Computed values

Q: What does PBEsol give for Fe2Cu2TeO6 in C2/m, #12?
A: The density of states within about 0.4 eV of the Fermi energy is 0.447 states/eV per atom, the spin polarization near EF is -3.99 % and the largest local spin magnetic moment μ_spin is 3.468 μB.

Task: estimate the TM result for TaGd6O12 in R-3, #148.
Answer: density of states within about 0.4 eV of the Fermi energy 0.244 states/eV per atom, spin polarization near EF 95.13 % and largest local spin magnetic moment μ_spin 6.713 μB

Task: estimate the LAK result for Mo3AsP2 in R32, #155 (ordered R32 structure with 42% unlike-atom pairs).
Answer: density of states within about 0.4 eV of the Fermi energy 0.390 states/eV per atom

Q: What does r2SCAN give for Sn2AgAu8 in C2/m, #12?
A: The density of states within about 0.4 eV of the Fermi energy is 0.277 states/eV per atom.

Task: estimate the PBEsol result for Al2Cu2PtIrHf2 in Pmmm, #47.
Answer: density of states within about 0.4 eV of the Fermi energy 0.399 states/eV per atom and total energy with respect to the P-4m2-ordered phase 100.1 meV per atom

Q: What does HSEsol give for Zr5NbC5 in C2/m?
A: The density of states within about 0.4 eV of the Fermi energy is 0.254 states/eV per atom.

Q: What does PBEsol give for Y4Ge2SeS in R3m, #160?
A: The density of states within about 0.4 eV of the Fermi energy is 0.447 states/eV per atom.

Task: estimate the PBEsol result for WCdSe4 in P2/c, #13.
Answer: density of states within about 0.4 eV of the Fermi energy 0.344 states/eV per atom

Q: What does MVS give for Ni2SiSe4 in Fd-3m, #227?
A: The density of states within about 0.4 eV of the Fermi energy is 0.698 states/eV per atom.

Task: estimate the HSE06 result for Sn3Y5N8 in R-3m, #166.
Answer: density of states within about 0.4 eV of the Fermi energy 0.403 states/eV per atom

Q: What does vdW-DF2 give for Pd2TeSe3 in Pc (+1.5% biaxial strain in the (010) plane, other dimensions held)?
A: The density of states within about 0.4 eV of the Fermi energy is 0.580 states/eV per atom.

Task: estimate the SG4 result for Sn5Au6 in C2/c, #15.
Answer: density of states within about 0.4 eV of the Fermi energy 0.373 states/eV per atom